Calculations on ZnMg5O6 (space group P-4m2) (pressure: 6 GPa) with r²SCAN yield a volume change of -4.944 %. With GGA-PBEsol, we obtain for Ta4AsP7 (space group P1) a volume per atom of 16 Å³/atom. Calculations on LuBa2O3F (space group P4/nmm) with SevenNet-l3i5+D3(BJ) (machine-learned potential) yield a B_0 of 81 GPa. With r²SCAN, we obtain for W5Mo2 (space group R-3m) (remark: without LO-TO splitting) a maximum zone-center phonon frequency (no LO-TO splitting) of 239 cm-1.